Computed values

We ran HSE on MnSc2TeO8 (space group Cmmm) (AFM, alternating (001) planes) and found that its net spin moment is 0.00 μB/atom.
We ran r²SCAN on Co8Ir3Fe3 (space group Cmmm) and found that its net spin moment is 1.85 μB/atom.
When Co8Fe (space group I4/mmm) (-1.6% [100] uniaxial strain) is calculated with r²SCAN, the net spin moment is 1.89 μB/atom.
We ran LDA+U on murdochite-type MnMg6O8 (+1% [001] uniaxial strain) and found that its net spin moment is 0.20 μB/atom.
When SnPt2Pu2 (space group P4/mbm) is calculated with PBEsol+SOC, the net spin moment is 1.83 μB/atom.
We ran GAM on PtCoMnV (space group Pmmm) (remark: doubtful) and found that its net spin moment is 0.69 μB/atom.
When tetragonal rutile vanadium dioxide ([110]–[001] shear strain: +1.2%) is calculated with MS-PBEl, the net spin moment is 0.33 μB/atom.
When OsBaF6 (space group R-3m) (at 10 gigapascals) is calculated with r2SCAN+D3(BJ)-ATM, the net spin moment is 0.25 μB/atom.